First-principles data

Task: estimate the r2SCAN+rVV10+SOC result for MgY2Te4 in R-3m.
Answer: formation energy per atom -1.43 eV/atom